Simulation summary

1. O interstitial near the amorphous Hf$_{0.5}$Zr$_{0.5}$O$_2$/amorphous SiO$_2$ interface, d = 5.8 Å from interface 2 into a-Hf$_{0.5}$Zr$_{0.5}$O$_2$, bonding: 2 O (q = +2), 1 Hf + 2 Zr (q = -2): DFT (r2SCAN) (remark: one site in one model; a metastable level in HSE06; the glass itself may hold the carrier; its depth differs with its charge; the same calculation in HSE06 missed its lab check) transition level above valence band of amorphous Hf0.5Zr0.5O2 (+2/+1) 0.56 eV, transition level above valence band of amorphous Hf0.5Zr0.5O2 (+1/0) 0.30 eV